Calculations on the Se–Ga complex (Se_Si–Ga_Si) in elemental silicon-I (charge 0, spin 1/2, about C3v symmetry, nucleus: Si with 3 Si at 2.34 Å and 1 Se at 2.49 Å, with the most spin, mean of 3 alike) with DD-PBE0 on HSE06 geometries (remark: probably depends on the cell's size; the isotropic part lacks core polarization) yield an isotropic part of the ²⁹Si hyperfine tensor of -21.0 MHz and an axial component b of the ²⁹Si hyperfine tensor (A∥ = a + 2b) of -11.0 MHz. Calculations on an Ir-for-Si substitution (Ir_Si) in β-trisilicon tetranitride (No. 176) (charge -1, spin 1, about Cs symmetry, nucleus: Si with 4 N at 1.66 to 1.75 Å, 3.06 Å from the atom with the most spin, mean of 2 alike) with r2SCAN on HSE06 geometries (remark: the ground state is unsure; the isotropic part lacks core polarization) yield an isotropic part of the ²⁹Si hyperfine tensor of -12.5 MHz and an axial component b of the ²⁹Si hyperfine tensor (A∥ = a + 2b) of -0.75 MHz. With r2SCAN on HSE06 geometries, we obtain for Zr on Si's site next to interstitial F in alpha-quartz SiO2 (P3221) (charge 0, spin 1/2, about C1 symmetry, nucleus: Si with 4 O at 1.60 to 1.62 Å, 4.58 Å from the atom with the most spin) (remark: the isotropic part lacks core polarization) an isotropic part of the ²⁹Si hyperfine tensor of 1.03 MHz and an axial component b of the ²⁹Si hyperfine tensor (A∥ = a + 2b) of -0.26 MHz. With PBEsol on HSE06 geometries, we obtain for a vanadium-for-Si substitution neighboring a Sc-for-Si substitution in 4H-carborundum (No. 186) (4H polytype, charge -1, spin 1/2, on the quasi-cubic site of Si and the quasi-cubic site of Si, about C1 symmetry, nucleus: Si with 4 C at 1.83 to 1.91 Å, 3.09 Å from the atom with the most spin) (remark: the isotropic part lacks core polarization) an isotropic part of the ²⁹Si hyperfine tensor of -46.2 MHz and an axial component b of the ²⁹Si hyperfine tensor (A∥ = a + 2b) of -1.55 MHz. With DD-PBE0 on HSE06 geometries, we obtain for the vacancy–F complex (V_Zr–F_O) in zircon (ZrSiO₄) (charge 0, spin 1/2, about C1 symmetry, nucleus: Si with 4 O at 1.60 to 1.69 Å, 1.69 Å from the atom with the most spin) (remark: this charge is never the stable one; the isotropic part lacks core polarization) an isotropic part of the ²⁹Si hyperfine tensor of 32.8 MHz and an axial component b of the ²⁹Si hyperfine tensor (A∥ = a + 2b) of -0.99 MHz. With DD-PBE0 on HSE06 geometries, we obtain for a Co-for-Si substitution (Co_Si) in zinc-blende SiGe (an ordered alloy, charge -2, spin 3/2, about Td symmetry, nucleus: Si with 4 Ge at 2.40 to 2.41 Å, 5.53 Å from the atom with the most spin, mean of 6 alike) (remark: the isotropic part lacks core polarization) an isotropic part of the ²⁹Si hyperfine tensor of -0.66 MHz and an axial component b of the ²⁹Si hyperfine tensor (A∥ = a + 2b) of -0.08 MHz.